First-principles data

At the HSE06 defect energies in mass action level, SiC (polytype 4H, dopant Al, dopant concentration 10^20.25/cm³, growth temp. 2100 °C, anion share 1) shows a log10 of the holes per cm³ of 19.29, a log10 of the compensating charge per cm³ of 17.47 and a supersaturation of 0.0494 eV.
At the HSE (33% exact exchange) defect energies in mass action level, a solid solution of 40 mol% GaP in GaAs, Be-doped at a level of 10^17.15 cm⁻³, after growth at 600 °C with anion share 0.4 shows a log10 of the holes per cm³ of 17.12 and a supersaturation of -0.586 eV.